DFT results

formula & symmetry & theory & remark & result \\
\hline
RbKAuSb & Ama2, orthorhombic & DFT (r2SCAN) & doubtful & hole mass (harmonic mean over directions) 1.252 m_e \\
CaPbZr$_2$O$_6$ & Imm2, orthorhombic & DFT (r2SCAN) & - & hole mass (harmonic mean over directions) 1.843 m_e; highest zone-centre vibration of the computed cell 778.9 cm⁻¹ \\
CaGa$_2$As$_2$O$_7$ & R32, rhombohedral & DFT (PBEsol) & - & hole mass (harmonic mean over directions) 2.912 m_e \\
SrRuTeO$_6$ & P312, trigonal & mBJ & - & hole mass (harmonic mean over directions) 3.290 m_e; largest spin moment on one atom 1.550 μB \\
MgPb$_3$S$_4$ & P3m1, trigonal & GLLB-SC & - & hole mass (harmonic mean over directions) 0.922 m_e \\
H$_6$S$_2$IBr & R3m, rhombohedral & rVV10 & doubtful & hole mass (harmonic mean over directions) 0.875 m_e \\
Li$_5$TlO$_4$ & P2/m, monoclinic & DFT (LDA) & doubtful & hole mass (harmonic mean over directions) 1.394 m_e \\
ordered Cs$_{0.75}$Rb$_{0.25}$Br$_2$ & Cm, monoclinic & DFT (r2SCAN) & doubtful & hole mass (harmonic mean over directions) 1.009 m_e \\
Ge4S2SeTe & R3m & hybrid DFT (HSE06) & doubtful: the gap is so narrow that the bands may be inverted & hole mass (harmonic mean over directions) 0.032 m_e \\
ScSn3C3N & Pm & TASK & - & hole mass (harmonic mean over directions) 0.337 m_e \\
HfSn$_2$GeO$_8$ & Immm, orthorhombic & DFT (r2SCAN) & - & hole mass (harmonic mean over directions) 1.613 m_e \\
KAlSe$_2$ & I$\bar{4}$2d, tetragonal & DFT (LDA) & - & hole mass (harmonic mean over directions) 0.606 m_e; elastic constant C11 76.45 GPa; elastic constant C12 27.07 GPa; elastic constant C13 21.69 GPa; elastic constant C33 26.00 GPa; elastic constant C44 15.26 GPa \\
HgP$_2$ & Pna2$_1$, orthorhombic & optB88-vdW & - & hole mass (harmonic mean over directions) 0.465 m_e \\
ordered CdS$_{0.2}$Se$_{0.6}$Te$_{0.2}$ & Imm2, orthorhombic & DFT (r2SCAN) & - & hole mass (harmonic mean over directions) 0.269 m_e \\
LaCuSnS$_3$ & P2$_1$/m, monoclinic & DFT (r2SCAN) & doubtful: it relaxed to a cell whose proportions differ from the given one's by over 8% & hole mass (harmonic mean over directions) 0.786 m_e; shear modulus (Hill average) 16.35 GPa; Young's modulus (Hill average) 42.56 GPa; Poisson's ratio (Hill average) 0.302; longitudinal speed of sound in a polycrystal 3.514 km/s \\
Rb$_2$KNbO$_4$ & I$\bar{4}$2m, tetragonal & DFT (r2SCAN) & - & hole mass (harmonic mean over directions) 3.221 m_e; shear modulus (Hill average) 7.86 GPa; Young's modulus (Hill average) 21.80 GPa; elastic constant C11 38.87 GPa; elastic constant C12 25.92 GPa \\
YGaAl2N4 & Cm & TASK & - & hole mass (harmonic mean over directions) 1.590 m_e \\
Ca$_3$STe$_2$ & I4/mmm, tetragonal & WC & - & hole mass (harmonic mean over directions) 0.332 m_e \\
RbKPb$_2$S$_3$ & Cm, monoclinic & DFT (r2SCAN) & - & hole mass (harmonic mean over directions) 0.534 m_e; highest zone-centre vibration of the computed cell 264.8 cm⁻¹ \\
Na$_4$CaSb$_2$ & R$\bar{3}$m, rhombohedral & MS-PBEl & - & hole mass (harmonic mean over directions) 0.513 m_e \\
Mo$_4$SnPb$_3$O$_{16}$ & R3, rhombohedral & DFT (PBEsol) & - & hole mass (harmonic mean over directions) 4.315 m_e; shear modulus (Hill average) 15.59 GPa; Young's modulus (Hill average) 38.49 GPa; highest zone-centre vibration of the computed cell 915.7 cm⁻¹; energy of mixing from MoSnO4 and MoPbO4 in the P213 structure -1.877 meV/atom; Poisson's ratio (Hill average) 0.234 \\
Sc$_2$In$_2$YN$_5$ & R3m, rhombohedral & DFT (LDA) & - & hole mass (harmonic mean over directions) 0.401 m_e \\
SrMg2Se3 & Immm & vdW-DF2 & - & hole mass (harmonic mean over directions) 0.382 m_e \\
LiHgCl$_3$ & C2/m, monoclinic & rVV10 & - & hole mass (harmonic mean over directions) 1.519 m_e \\
rhombohedral RbLi2BiCl6 & #148 & r²SCAN+D4 & - & hole mass (harmonic mean over directions) 3.725 m_e \\
ordered In$_2$S$_2$Te$_{0.5}$Se$_{0.5}$ & Imm2, orthorhombic & mTASK & doubtful & hole mass (harmonic mean over directions) 4.567 m_e \\
Ba4PTe2I & I4/mmm & TPSS & - & hole mass (harmonic mean over directions) 0.617 m_e \\
Ba4MgCdBi4 & Cm & DFT (r2SCAN) & - & hole mass (harmonic mean over directions) 0.211 m_e; highest zone-centre vibration of the computed cell 212.7 cm⁻¹; energy of mixing from Ba2MgBi2 and Ba2CdBi2 in the Cmc21 structure 0.113 meV/atom \\
ordered AgZnAl$_{0.5}$Ga$_{0.5}$Te$_3$ & P1, triclinic & DFT (LDA) & doubtful: the gap is so narrow that the bands may be inverted & hole mass (harmonic mean over directions) 0.574 m_e \\
ordered In$_{0.5}$Al$_{0.5}$Se & Pnma, orthorhombic & DFT (PBEsol) & - & hole mass (harmonic mean over directions) 0.723 m_e; shear modulus (Hill average) 11.98 GPa; Young's modulus (Hill average) 29.95 GPa; Poisson's ratio (Hill average) 0.250; longitudinal speed of sound in a polycrystal 2.755 km/s \\
BaAu$_2$SnTe$_4$ & I222, orthorhombic & DFT (r2SCAN) & - & hole mass (harmonic mean over directions) 0.524 m_e \\
ScGaAl2N4 & P4mm & DFT (LDA) & - & hole mass (harmonic mean over directions) 0.301 m_e \\